Simulation summary

| Formula | Space group | Case | Theory | Remark | Result |
|---|---|---|---|---|---|
| hydroxylated α-cristobalite SiO2(101) with 4.9 single silanols per nm² | - | reaction O-Mn(C5H5)* + H2O → O-Mn(OH)* + CpH (co-reactant's ligand exchange; following O-H* + MnCp2 → O-Mn(C5H5)* + CpH; the grafted Mn is bonded to one O and one OH of the surface), surface cell area 1.63 nm² | r²SCAN+rVV10 | this method missed its lab check on barriers; a lower path may exist; the reference surface isn't in its lowest form; the reference surface relaxed to a lower form | activation barrier (from the adsorbed state) 0.62 eV; transition-state energy (relative to the separated reactants) -0.15 eV; reverse barrier (from the adsorbed products) 0.50 eV; overall barrier (largest rise from any state to a later one, desorption included) 0.92 eV |
| amorphous Ga-Zn oxide (Ga:Zn = 2:1) | - | O atom (bonded to 2 Ga and 1 Zn; to 2 Ga without the defect; 3.61 Å from the defect) at an O vacancy holding two H (charge +2; as one H on metal and a hydroxyl; the missing O was bonded to 2 Ga and 1 Zn; nearest metals Ga at 1.8 Å, Ga at 1.9 Å, Zn at 3.2 Å, Ga at 3.4 Å and Ga at 3.5 Å) | DFT-r2SCAN | not checked against measurements; a learned potential made the glass; without the cell's charged background, about 0.2 eV higher per unit of positive charge; with the core hole its sign may differ | initial-state O 1s binding-energy shift (relative to its element's mean in the defect-free film) 0.12 eV; initial-state O 1s binding-energy shift (relative to the same atom without the defect) 0.43 eV |
| clean bixbyite In2O3(111) | - | reaction InCl3* + PMe3(g) → InCl3(PMe3)* at a top In atom (originally bonded to 5 O), surface unit cell of 1.78 nm² | rev-vdW-DF2//r²SCAN+rVV10 | not checked against measurements; a state may be metastable; the last uptake includes an O atom's return to its site | reaction energy of the ligand's uptake -1.18 eV |
| Si(111), with one H on each top Si atom | - | ordered monolayer of the alkene C8H3F5 (Si-H* + R-CH=CH2 → Si-CH2CH2R*, R = pentafluorophenyl), 3.13 molecules per nm², 2 per cell | BEEF-vdW on rev-vdW-DF2 geometries | this kind of calculation missed its lab check; such changes were mostly too negative | change in work function on coating (the step in the vacuum level, with no band bending) 0.94 eV |
| c-boron nitride | - | sulfur-for-nitrogen substitution next to a boron monovacancy, charge +1, spin 1/2, about Cs symmetry, nucleus: B with 3 N at 1.53 to 1.55 Å and 1 S at 1.88 Å, 3.1 Å from the atom with the most spin, mean of 2 alike | r²SCAN on HSE06 geometries | may be spin-contaminated | quadrupole coupling eQVzz/h of ¹¹B 1.11 MHz; net spin on the atom (in its Voronoi cell) 0.046 electrons |
| solid Co(C6H12N3OS)3 (C6H12N3OS has SMILES CN(C)C(=O)N=C([S-])N(C)C) | - | molecular solid, P21/c, 4 f.u. per primitive cell | rev-vdW-DF2 | - | mean Co-O bond length 1.939 Å; mean Co-S bond length 2.197 Å; shortest intermolecular C-H contact 2.63 Å; shortest intermolecular S-H contact 2.75 Å; shortest intermolecular N-H contact 2.54 Å |
| glassy Zr2Al2O7 | - | reaction Zr-O + HBr → Zr-Br + H-O of one molecule with one Zr-O bond, single typical site, bond length 2.19 Å, first shell of target Zr: 7 O, of leaving O: 1 Al and 3 Zr, angles to the bond at O: 101°, 105°, 114° | rev-vdW-DF2 on r²SCAN+rVV10 geometries | the same calculation in r2SCAN+rVV10 missed its lab check on reaction energies; a learned potential made the glass; other bonds change too; the search is unsure in glasses with a metal; the attacked bond doesn't fully break | reaction energy (from the free gas and the empty glass, negative if favourable) 3.65 eV |
| interstitial Si in amorphous Ru80P20 | - | geometry-optimized from the largest cavities, site average | RPBE on r²SCAN geometries | not checked against measurements; a learned potential made the glass; some hops end in hardly any well; other atoms move most in some hops | solution energy at the easiest hop's saddle (against bulk Si) 0.18 eV |
| the reaction SiH2Cl2* → SiH2Cl* + Cl* on Si-terminated CoSi2(111) precovered with 9.0 Cl per nm² | - | 1.12 nm² cell | r²SCAN+rVV10//rev-vdW-DF2 | the same calculation in rev-vdW-DF2 missed its lab check on clean surfaces' barriers; the surface itself rearranges; the layer rearranges into a higher form than its reference, and a lower one may exist; the barrier may be too high, as the path starts above the reactants' lowest state; may include a further rebuilding of the surface | reverse activation barrier from the separately adsorbed products 1.76 eV |
| near-interface interstitial H atom in the SiO2-on-GaN(1-100) stack | - | amorphous SiO2 layer, 3.3 Å away from interface 1, bonded to 1 oxygen when the charge is +1 and to 1 silicon when it is -1 | HISS | one site in one model; one charge is only metastable; its depth differs with its charge; the same calculation in HSE06 missed its lab check | transition level above valence band of GaN (+1/0) 5.25 eV |
| dissociation of adsorbed RhF6 into adsorbed RhF5 and adsorbed F on the Si-terminated (011) surface of MnP-type RhSi (b < a < c setting) precovered with 7.6 I per nm² | - | 1.58 nm² surface supercell | harmonic transition-state theory on optB88-vdW//rev-vdW-DF2 | the same calculation in rev-vdW-DF2 missed its lab check on clean surfaces' barriers; the layer rearranges into a higher form than its reference, and a lower one may exist; any barrier to entering the layer is left out; may be too fast, as any rise to the separated fragments isn't counted | log10 of the reaction probability per collision from the gas (300 °C, if the layer doesn't block it) 0.0 |
| 2H-aluminium nitride | - | carbon-for-nitrogen substitution next to a germanium-for-aluminum substitution, charge +1, spin 1/2, about Cs symmetry, nucleus: C with 1 Ge at 1.89 Å and 3 Al at 1.97 to 2.10 Å, part of the defect and with the most spin | DFT-HSE06 | - | isotropic ¹³C hyperfine coupling a 28.1 MHz; axial ¹³C hyperfine coupling b (A∥ = a + 2b) 55.7 MHz; net spin on the atom (in its Voronoi cell) 0.613 electrons; net s spin on the atom (in its PAW sphere) 0.015 electrons; net p spin on the atom (in its PAW sphere) 0.313 electrons |
| hafnium mononitride | Fm-3m | under (111)[11-2] shear, all other stress components relaxed | DFT-PBEsol | past the first instability in r2SCAN | true shear stress (at 49% shear strain) 43.5 GPa |
| pristine tantalum (110) substrate | - | C atom (in C6H18N3Ti; bonded to 3 H and N; C-N 1.44 Å) of the adsorbed product of the step Ti(NMe2)4 → Ti(NMe2)3* + NMe2*, adsorption density 0.81 nm⁻² | RPBE ΔSCF on r²SCAN+rVV10 geometries | not checked against measurements; the product may have lower forms; the hole is probably overscreened in this small cell | core-level C 1s binding-energy shift (relative to C bonded to 3 H and N in gaseous Ti(NMe2)4, a mean over 8 such atoms, after adding the adsorbate-free surface's work function) -0.48 eV |
| ordered Hf0.5Zr0.5O2 | Pc | carbon-for-oxygen substitution next to a fluorine-for-oxygen substitution, polar o-phase, (001)-layered Hf/Zr superlattice, q = 0, spin-1/2, sites: O with 1 Hf + 2 Zr at 2.11 Å on average, and O with 2 Hf + 2 Zr at 2.19 Å on average, ~C1 local symmetry | DFT-HSE06 | this charge is never the stable one | net spin on all the C atoms 0.68 electrons; net spin on all the F atoms 0.00 electrons; net spin on all the Hf atoms 0.05 electrons; net spin on all the O atoms 0.19 electrons; net spin on all the Zr atoms 0.08 electrons |
| the aqueous reaction HF + Hf(OH)3(NH2) → NH3 + HfF(OH)3 | - | undissociated molecules at 1 mol/L in pure water, no explicit solvent | ωB97M-V/C-PCM//B3LYP-D4 | checked against only a few measurements | Gibbs energy of reaction at 25 °C -118.0 kJ/mol |
| adsorbed O2 on rutile GeO2(110) after fluorination to 5.6 terminal plus 5.6 bridging F per nm² | - | coverage 0.93 × 10¹⁴ cm⁻², molecular state | r²SCAN+rVV10 | not checked against measurements; depends on the slab's thickness | adsorption energy (negative if bound) -0.13 eV |
| germanium monotelluride | R3m | polar rhombohedral structure, shear along [-12-10] on (0001), other stresses fully relaxed | DFT-r2SCAN | - | strain normal to the plane (at 1.4% shear strain) 0.0 %; strain normal to the plane (at 3.5% shear strain) 0.2 %; strain normal to the plane (at 4.4% shear strain) 0.2 %; strain normal to the plane (at 5.2% shear strain) 0.2 %; strain normal to the plane (at 5.7% shear strain) -0.2 % |
| SiO2/4H-SiC stack with (0001) and (000-1) interfaces | - | added P atom (bonded to 3 C at 1.89 to 1.91 Å; 0.6 Å into the 4H-SiC from the interface at the Si face (0001) of 4H-SiC) at a Si dangling bond (backed by three C) with P in place of the Si (charge 0; 0.6 Å into the 4H-SiC from the interface at the Si face (0001) of 4H-SiC) in a stack | r²SCAN ΔSCF on HSE06 geometries | atoms' shifts narrowly missed their lab check; one small model of the interface | core-level P 2p3/2 binding energy (from the valence band maximum of 4H-SiC, calibrated to one measured line) 128.82 eV |
| single Mn adatom at a type-A step edge (square microfacet) of Os(0001) | - | - | transition-state theory on r²SCAN+rVV10 | this method missed its lab check on barriers | rate per path of descending the step by a hop (25 °C) 1.5e+08 s⁻¹; rate per path of descending the step by a hop (100 °C) 1.1e+09 s⁻¹; rate per path of descending the step by a hop (250 °C) 9.9e+09 s⁻¹; rate per path of descending the step by a hop (400 °C) 3.4e+10 s⁻¹ |
| W(NtBu)2(NMe2)2 adsorbed on bare β-Si3N4(0001) | - | coverage 0.67 per nm², intact | r²SCAN+rVV10 | partly dissociated, with a bond stretched by over 18%; the surface is metastable, as it has a lower form | net Bader charge on the adsorbate -0.47 e; vacuum level shift on adsorption -1.71 eV |
| NbN | P-6m2 | Ga on Nb's site | DFT-r2SCAN | - | Bader charge of Ga 1.00 e; magnetic moment of Ga 0 μB; relaxation volume -0.4 Å³; shortest Ga-N distance 2.30 Å; shortest Ga-Nb distance 2.87 Å |
| Ta at the Σ3 (112)[1-10] symmetric tilt grain boundary (coherent twin) in bcc W | - | 1.36 solute atoms per nm² | DFT-r2SCAN | this method missed its lab check; the solute's site lies off the boundary plane | segregation energy from its most stable site in bulk W (negative if bound) (most stable site) 0.02 eV |
| Ge(100)-(2×1), with one H on each dimer atom | - | etch step (*Ge)2(*GeH)GeBr + HBr(g) → (*Ge)2GeBr2 + *GeH2 (HBr breaking the Ge-Ge dimer bond), 1.28 nm² cell | r²SCAN+rVV10 | this method missed its lab check on barriers | activation barrier (from the adsorbed state) 1.28 eV; transition-state energy (relative to the separated reactants) 1.03 eV; reverse barrier 1.09 eV; overall barrier (largest rise from any state to a later one) 1.28 eV |